Calculated properties

crystal	case	theory	remark	result
amorphous SiO2 with 4.1 OH/nm²	bis(diethylamino)silane adsorbed on a full inhibitor layer of (dimethylamino)trimethylsilane (bound by SiMe3(NMe2) + H* → SiC3H9* + C2H7N; 2.8 per nm²), less one molecule per cell,, 1.45 nm² cell	transition-state theory on HSE06-D3(BJ)//r2SCAN+rVV10	not checked against measurements; one patch of a glass that a learned potential made; the slab has a lower form; with estimated vibrations	log10 of the rate constant of molecular desorption in s⁻¹ (150 °C) 11.3; log10 of the rate constant of molecular desorption in s⁻¹ (250 °C) 12.8
TiN(111):F (one F in each N site of the next layer to grow)	butanethiol adsorbed, 0.93 nm² cell	transition-state theory on optB88-vdW//r2SCAN+rVV10	not checked against measurements	log10 of the rate constant of molecular desorption in s⁻¹ (150 °C) 11.3; log10 of the rate constant of molecular desorption in s⁻¹ (250 °C) 12.3; log10 of the rate constant of molecular desorption in s⁻¹ (350 °C) 13.0
(NH2 + H)/Si(100)-(2×1) (1 NH2 and 1 H per dimer, all NH2 on the same side of the row)	(dimethylamino)trimethylsilane adsorbed, 1.18 nm² cell	transition-state theory on HSE06-D3(BJ)//r2SCAN+rVV10	not checked against measurements	log10 of the rate constant of molecular desorption in s⁻¹ (150 °C) 11.3; log10 of the rate constant of molecular desorption in s⁻¹ (250 °C) 12.4
hydroxylated monoclinic ZrO2 (-111) surface with a bridging OH density of 4.5 nm⁻²	full inhibitor layer of pyridine (bound by pyridine → pyridine*), 1.33 nm² cell, 3.8 molecules per nm²	transition-state theory on ωB97M-V//r2SCAN+rVV10	r2SCAN+rVV10 missed its lab check on layers' densities and losses; this layer may not form	log10 of the rate constant of molecular desorption in s⁻¹ (150 °C) 4.4; log10 of the rate constant of molecular desorption in s⁻¹ (250 °C) 6.8; log10 of the rate constant of molecular desorption in s⁻¹ (350 °C) 8.4; log10 of the rate constant of molecular desorption in s⁻¹ (450 °C) 9.6
amorphous TiO2 with an OH density of 4.1 per nm², holding the product of O-H* + MoO2Cl2 → O-MoO2Cl* + HCl	H2 adsorbed, 1.46 nm² cell	transition-state theory on optB88-vdW//r2SCAN+rVV10	not checked against measurements; one patch of a glass that a learned potential made; the precursor's own reaction is doubtful	log10 of the rate constant of molecular desorption in s⁻¹ (150 °C) 12.3; log10 of the rate constant of molecular desorption in s⁻¹ (250 °C) 12.3; log10 of the rate constant of molecular desorption in s⁻¹ (350 °C) 12.2; log10 of the rate constant of molecular desorption in s⁻¹ (450 °C) 12.1
bare molybdenum(110)	tetrakis(dimethylamido)molybdenum adsorbed on a full inhibitor layer of butanethiol (bound by BuSH → C4H9S* + ½ H2; 5.9 per nm²), 1.54 nm² cell	transition-state theory on optB88-vdW//r2SCAN+rVV10	not checked against measurements; with estimated vibrations	log10 of the rate constant of molecular desorption in s⁻¹ (150 °C) 12.2
bare copper(111)	tricarbonyl(trimethylenemethane)ruthenium adsorbed on a full inhibitor layer of hexanethiol (bound by HexSH → C6H13S* + ½ H2; 6.1 per nm²), less one molecule per cell,, 1.48 nm² cell	transition-state theory on optB88-vdW//r2SCAN+rVV10	not checked against measurements; with estimated vibrations	log10 of the rate constant of molecular desorption in s⁻¹ (150 °C) 9.9; log10 of the rate constant of molecular desorption in s⁻¹ (250 °C) 11.4; log10 of the rate constant of molecular desorption in s⁻¹ (350 °C) 12.4
amorphous HfO2 with 6.7 OH per nm²	tricarbonyl(trimethylenemethane)ruthenium adsorbed on a full inhibitor layer of acetic acid (bound by AcOH + OH* → C2H3O2* + H2O; 6.7 per nm²), less one molecule per cell,, 1.19 nm² cell	transition-state theory on ωB97M-V//r2SCAN+rVV10	not checked against measurements; one patch of a glass that a learned potential made; with estimated vibrations	log10 of the rate constant of molecular desorption in s⁻¹ (150 °C) 12.2